Simulation summary

a-InGaZnO4 (low density, 4.75 g/cc), Zn atom (bonded to 4 O; 3.45 Å from the defect) at interstitial H (charge -1; as a hydroxyl; nearest metals Ga at 2.4 Å, In at 2.5 Å, In at 2.6 Å, In at 2.8 Å and Ga at 3.0 Å); HSE06 on r²SCAN geometries (remark: such values missed their lab check; a learned potential made the glass; it may ionize in a larger cell; metals trap two of the electrons, and in HSE06 such forms are almost never as stable as charge +1); QCC C_Q for Zn-67: 20.1 MHz